DFT results

fcc Ca (Fm-3m, cubic), -1% (111) biaxial strain by PBEsol -> resistivity times mean free path, ρλ (in the basal plane) 11.14 10⁻¹⁶ Ω m², resistivity times mean free path, ρλ (along c) 13.08 10⁻¹⁶ Ω m², energy relative to the unstrained cell 1.015 meV/atom, mean in-plane stress, positive in tension -0.413 GPa